crystal & space group & method & result & measured \\
\hline
calcium iron arsenide (CaFe2As2) & I4/mmm, #139 & r2SCAN+rVV10 & max. atomic moment 2.76 μ_B; saturation magnetisation μ_0M_s 0.00 T; Fermi-level spin polarization magnitude 0.0 %; lowest energy among non-FM spin configurations, referenced to FM -125 meV per magnetic atom & ordered moment 0.8 μB (for Fe) \\
NaLi2FeAs2 & I-42d, #122 & r²SCAN & max. atomic moment 3.36 μ_B; saturation magnetisation μ_0M_s 0.00 T; lowest energy among non-FM spin configurations, referenced to FM -485 meV per magnetic atom & - \\
CsVSe2 & P-1 & r²SCAN & max. atomic moment 1.52 μ_B; saturation magnetisation μ_0M_s 0.00 T; lowest energy among non-FM spin configurations, referenced to FM -29 meV per magnetic atom & - \\
LiMnO & I4/mmm, #139 & GGA-PBE & max. atomic moment 2.91 μ_B; saturation magnetisation μ_0M_s 0.00 T; Fermi-level spin polarization magnitude 0.0 %; lowest energy among non-FM spin configurations, referenced to FM -201.8 meV per magnetic atom & - \\